r2SCAN predicts that B2 YbAg has a Raman scattering efficiency of the most intense mode of 0 ×10⁻⁹ per cm per sr and a Raman scattering efficiency dS/dΩ summed over all modes of 0 ×10⁻⁹ per cm per sr.